Calculated properties

formula & symmetry & functional & formation energy [eV/atom] \\
\hline
NbS$_{2}$F$_{2}$ & #2 & rev-vdW-DF2 & -1.9 \\